Computed values

Within GGA-PBEsol, Fe2Ru9Cu [P4/mmm] (+1.5% biaxial strain in the (001) plane, other dimensions held) is found to have a mean nearest-neighbour distance of 2.607 Å, a shortest bond length from Ru to its first coordination sphere of 2.579 Å and a largest Ru–ligand distance in the first coordination shell of 2.686 Å. Within HSE, PbSnTeSe [#25] (uniaxial strain ∥ [100]: -1.5%, transverse dimensions constant) is found to have a mean nearest-neighbour distance of 2.992 Å, a shortest bond length from Te to its first coordination sphere of 3.056 Å and a largest Te–ligand distance in the first coordination shell of 3.264 Å. Within GGA-PBEsol, rock-salt CoO (+1.6% biaxial strain parallel to (110), zero out-of-plane strain) (remark: not the ground state) is found to have a mean nearest-neighbour distance of 2.096 Å, a shortest bond length from Co to its first coordination sphere of 2.096 Å and a largest Co–ligand distance in the first coordination shell of 2.113 Å. wolframite-type MgWO4 (uniaxial strain ∥ [010]: -1.5%, transverse dimensions constant) was studied in HSE, where its mean nearest-neighbour distance equals 1.868 Å, its shortest bond length from W to its first coordination sphere equals 1.786 Å and its largest W–ligand distance in the first coordination shell equals 2.114 Å. ordered Mg0.5Zn0.5PbP2O8 [#12] (using the MgZnSn2P4O16 cell parameters) was studied in r²SCAN, where its mean nearest-neighbour distance equals 1.610 Å and its mean distance between the lead site and the 6 closest atoms equals 2.162 Å. Ba2UP2O10 [#12] (+2.25% biaxial strain parallel to (100), zero out-of-plane strain) was studied in HSE, where its mean nearest-neighbour distance equals 1.731 Å, its shortest bond length from Ba to its first coordination sphere equals 2.647 Å and its largest Ba–ligand distance in the first coordination shell equals 3.354 Å. Within r²SCAN, Pt2Ni3Pb4 [#156] (-2.25% biaxial strain parallel to (0001), zero out-of-plane strain) is found to have a mean nearest-neighbour distance of 2.616 Å, a shortest bond length from Pb to its first coordination sphere of 2.452 Å and a largest Pb–ligand distance in the first coordination shell of 2.893 Å. TiV3O8 [#6] ([100]–[010] shear strain: +1.2%) was studied in r²SCAN, where its mean nearest-neighbour distance equals 1.774 Å, its shortest bond length from V to its first coordination sphere equals 1.681 Å and its largest V–ligand distance in the first coordination shell equals 1.939 Å. Within r²SCAN, Mo2Cr2C3 [C2/m] (on the lattice of Ti2Cr2C3) is found to have a mean nearest-neighbour distance of 1.989 Å and a mean distance between the molybdenum site and the 5 closest atoms of 2.151 Å. Within HSE06+D3, 3R-MoS2 ([11-20]–[0001] shear strain: +4.5%) is found to have a mean nearest-neighbour distance of 2.379 Å, a shortest bond length from S to its first coordination sphere of 2.379 Å and a largest S–ligand distance in the first coordination shell of 2.383 Å. Within GGA-PBEsol, Rh5Co [#10] (up-up-down spin configuration) is found to have a mean nearest-neighbour distance of 2.609 Å. Within r²SCAN, Sn2MgO3 [Pmn21] (+2% biaxial strain in the (001) plane, other dimensions held) is found to have a mean nearest-neighbour distance of 1.998 Å, a shortest bond length from Mg to its first coordination sphere of 1.917 Å and a largest Mg–ligand distance in the first coordination shell of 1.927 Å. NbTiPt6 [#123] (using the NbCrPt6 cell parameters) was studied in GGA-PBEsol, where its mean nearest-neighbour distance equals 2.761 Å and its mean distance between the titanium site and the 12 closest atoms equals 2.762 Å. Within r²SCAN, VNiPd [#59] (using the NbNiPd cell parameters) is found to have a mean nearest-neighbour distance of 2.604 Å and a mean distance between the vanadium site and the 12 closest atoms of 2.724 Å. IrO2 [#136] ([100]–[001] shear strain: +3.38%) was studied in r²SCAN, where its mean nearest-neighbour distance equals 1.959 Å, its shortest bond length from Ir to its first coordination sphere equals 1.959 Å and its largest Ir–ligand distance in the first coordination shell equals 2.002 Å. Ba2TiOS3 [#71] (using the Ba2HfOS3 cell parameters) was studied in r²SCAN, where its mean nearest-neighbour distance equals 2.553 Å and its mean distance between the titanium site and the 2 closest atoms equals 2.064 Å.